Computed values

With DFT-r2SCAN, we obtain for substitutional Al on the Zn site (site 1 of 3) in ordered Cd0.25Zn0.75Se (Cm, No. 8) (1 of 12 replaced) a substitution energy of 1.08 eV.

With DFT-HSE06, we obtain for substitutional Mg on the Mo site in WC-type molybdenum mononitride (1 of 27 replaced) (remark: doubtful) a substitution energy of -2.06 eV.

With mBEEF, we obtain for substitutional S on the O site (site 7 of 8) in ordered Hf0.5Ti0.5GeO4 (Pm, No. 6) (1 of 32 replaced) (remark: doubtful: it includes the strain energy of another functional's geometry) a substitution energy of 3.12 eV.

Calculations on Rh substituting for Ti (3-fold site) in TiO (P-62m) (1 in 18) with DFT-PBEsol yield a substitution energy of 3.96 eV.

With r2SCAN+SOC, we obtain for Sb substituting for As (site 2 of 2) in Y8GeAs4S3 (R-3m) (1 in 8) (remark: doubtful: it includes the strain energy of another functional's geometry) a substitution energy of 1.32 eV.

With vdW-DF-C09, we obtain for substitutional Pt on the In site in pyrochlore-type indium disilicate (1 of 8 replaced) (remark: doubtful: it includes the strain energy of another functional's geometry) a substitution energy of 4.18 eV.

With DFT-r2SCAN, we obtain for Sc substituting for Ru in L12 NbRu3 (Pm-3m) (1 in 24) (remark: doubtful) a substitution energy of 0.22 eV.

Calculations on Ca substituting for Mg (13-fold site) in Mg2Si (Pnma) (1 in 32) with DFT-PBEsol yield a substitution energy of -0.99 eV.